We ran DFT (LDA) on monoclinic C5H3Cl2HgI2As [C2/c, No. 15] and found that its E_form is -0.08 eV/atom.